Computed values

reduced-density amorphous InGaZnO4 (ρ = 5.24 g cm⁻³), O atom (bonded to 2 In and 2 Zn; 3.75 Å from the defect) at an O vacancy (charge +2; the missing O was bonded to 1 In, 1 Ga and 1 Zn; nearest metals In at 2.6 Å, Zn at 2.9 Å and Zn at 3.4 Å)
functional: r2SCAN
remark: not checked against measurements; a learned potential made the glass; includes a lasting rearrangement of the glass; without the cell's charged background, about 0.2 eV higher per unit of positive charge; with the core hole its sign may differ
initial-state O 1s binding-energy shift (relative to its element's mean in the defect-free film): -0.03 eV
initial-state O 1s binding-energy shift (relative to the same atom without the defect): 0.07 eV